vacancy-containing SrTiO3 perovskite (1 Ti-site and 2 O-site vacancies in 4 formula units), lowest-energy configuration found, relaxed to zero stress, space group Cm / LDA (remark: not checked against measurements) / calculated band gap 2.16 eV
a-InGaZnO (In:Ga:Zn = 4:2:3), Zn atom (bonded to 3 O; to 4 O without the defect; 2.37 Å from the defect) at an O vacancy holding one H (charge +1; as H on metal; the missing O was bonded to 1 In, 1 Ga and 1 Zn; nearest metals Ga at 1.8 Å, In at 2.1 Å, Zn at 2.4 Å, In at 3.2 Å and Zn at 3.3 Å) / HSE06 on r2SCAN geometries (remark: such values missed their lab check; a learned potential made the glass) / quadrupole coupling C_Q of ⁶⁷Zn 53.4 MHz
a-InGaZnO (In:Ga:Zn = 3:1:1), O atom (bonded to 2 In, 1 Ga and 1 Zn; 3.48 Å from the defect) at interstitial H (charge +1; as a hydroxyl; nearest metals Zn at 2.5 Å, In at 2.7 Å, Zn at 2.7 Å, In at 2.8 Å and Zn at 2.8 Å) / HSE06 on r2SCAN geometries (remark: such values missed their lab check; a learned potential made the glass) / quadrupole coupling C_Q of ¹⁷O 1.65 MHz
an isolated pair of neutral Nb and Ag atoms, lowest electronic state found, head-on collision, by centre-of-mass energy / scalar-relativistic CCSD(T) (remark: not checked against measurements) / distance of closest approach (at 1 eV) 2.030 Å / distance of closest approach (at 3 eV) 1.901 Å / distance of closest approach (at 10 eV) 1.678 Å / distance of closest approach (at 30 eV) 1.431 Å / distance of closest approach (at 100 eV) 1.155 Å / distance of closest approach (at 300 eV) 0.920 Å
anatase titanium dioxide [#141], P interstitial / HSE06 + a hydrogenic model with r2SCAN's band mass (remark: a lower state may be missing; an unsure finite-size correction; the host's gap is unsure; this method missed its lab check) / transition level above valence band (+5/+4) 3.57 eV / transition level below conduction band (+5/+4) 0.11 eV
gas-phase reaction Te(NEt2)2 + H2O → Te(NEt2)(OH) + HNEt2 / ωB97M(2)//PBE0-D3(BJ) (remark: not checked against measurements) / reaction enthalpy at 298 K 1.1 kJ/mol
alpha-Al2O3 [R-3c], Fe on Al's site, charge +1, spin 1, about C1 symmetry, nucleus: Al with 6 O at 1.84 to 1.99 Å, 2.81 Å from the atom with the most spin / DD-PBE0 on HSE06 geometries / quadrupole coupling eQVzz/h of ²⁷Al -2.12 MHz / net spin on the atom (in its Voronoi cell) 0.002 electrons
amorphous indium gallium oxide with an atomic In:Ga ratio of 3:1, In atom (bonded to 6 O; 3.85 Å from the defect) at an O vacancy holding two H (charge +2; as one H on metal and a hydroxyl; the missing O was bonded to 2 In and 2 Ga; nearest metals Ga at 2.0 Å, In at 2.2 Å, Ga at 2.2 Å, In at 2.7 Å and Ga at 3.4 Å) / LAK on r2SCAN geometries (remark: such values missed their lab check, which had only other elements; a learned potential made the glass) / quadrupole coupling C_Q of ¹¹⁵In -207 MHz